Calculated properties

r²SCAN gives BiAu4Ca2Ba2Sb3 (Cm) a mean atomic volume of 29 Å3/atom.
r²SCAN predicts that In3NP2 (Cmc21) has a mean atomic volume of 22 Å3/atom.
PET-OMat-S (machine-learned potential) gives InMg3Zn2Nb6 (I4mm) a mean atomic volume of 18 Å3/atom.
r²SCAN predicts that AlHgAg2Sc4 (C2/m) has a mean atomic volume of 20 Å3/atom.
PET-MAD-S 1.6 (machine-learned potential) predicts that Bi3La7N2 (Cmmm) has a mean atomic volume of 28 Å3/atom.
GGA-PBEsol predicts that AlPt2Y (P63/mmc) has a mean atomic volume of 18 Å3/atom.
HSE gives SnCu2Tl2Se4 (Fmm2) a mean atomic volume of 25 Å3/atom.
r²SCAN gives Al2Ag3Cu3 (Pmm2) a mean atomic volume of 14 Å3/atom.
SevenNet-0 (machine-learned potential) gives SnNiPd6 (P4/mmm) a mean atomic volume of 16 Å3/atom.
MACE-MPA-0 (machine-learned potential) gives SnPb4Se5 (C2/m) a mean atomic volume of 30 Å3/atom.
PET-MAD-S 1.6 (machine-learned potential) gives Al9PdAg5 (R3) a mean atomic volume of 17 Å3/atom.
rVV10 gives PdPt2Te6 (P-31m) a mean atomic volume of 26 Å3/atom.
PET-OMAD-S (machine-learned potential) predicts that Ti3B4 (Immm) has a mean atomic volume of 10 Å3/atom.
GGA-PBEsol predicts that NbTi2Mg (P4/mmm) has a mean atomic volume of 18 Å3/atom.
PET-OMat-S (machine-learned potential) predicts that In3Ga2NiLu3 (P-62m) has a mean atomic volume of 21 Å3/atom.
r²SCAN gives Nb2B3 (Cmcm) a mean atomic volume of 10 Å3/atom.